Tm2S3 (Pnma): calculated and measured properties

Density: calculated: r2SCAN+rVV10 7.09 g/cm³; r2SCAN meta-GGA 7 g/cm³; r2SCANh 7.02 g/cm³; HSE06+D3 7.34 g/cm³; HSE06 hybrid DFT 7.02 g/cm³ | lab: 6.83 g/cm³ (III, Sb2S3 type, single crystal, directly measured density)